DFT results

HLE17 run on Mg2CdS3 (magnesium cadmium sulfide) (space group Fdd2, orthorhombic), (010) slab, 12.1 Å film finished: ionization energy = 7.6 eV
r²SCAN run on hexagonal La2O3 (space group P-3m1), (10-11) surface, 11.8 Å film finished: ionization energy = 2.2 eV
N12 run on CaSn2S5 (calcium tin sulfide) (space group Pmmn, orthorhombic), two-dimensional structure, 1 layer finished: ionization energy = 6.1 eV
HSEsol run on K2Pd3Te4 (potassium palladium telluride) (space group Fmmm, orthorhombic), (001) slab, 20.2 Å film finished: ionization energy = 4.0 eV
revTPSS run on AlP3Si(001) surface (space group Pnma, orthorhombic), 12.1 Å film finished: ionization energy = 5.2 eV
HISS run on NaLiZnSe2 (sodium lithium zinc selenide) (space group C2/m, monoclinic), (110) slab, 7.6 Å film finished: ionization energy = 6.2 eV
GGA-PBEsol run on K2BeO2 (space group P21/c), (010) surface, 8.6 Å film finished: ionization energy = 3.4 eV
GGA-PBEsol run on MgTiO3 (magnesium titanium oxide) (space group P-1, triclinic), (010) slab, 9.7 Å film finished: ionization energy = 7.3 eV
BEEF-vdW run on FeAlO4 (iron aluminum oxide) (space group I4_1md, tetragonal), (110) slab, 8.7 Å film (remark: not the ground state) finished: ionization energy = 7.9 eV
r²SCAN run on AlGa3SeTe5(010) surface (space group Cm, monoclinic), 6.2 Å film finished: ionization energy = 5.4 eV
GGA-PBEsol run on CdMg2Se2Te(100) surface (space group Cmc2_1, orthorhombic), 13.0 Å film finished: ionization energy = 5.9 eV
GGA-PBEsol run on EuGeLi2S4(100) surface (space group I-42m, tetragonal), 9.7 Å film finished: ionization energy = 4.4 eV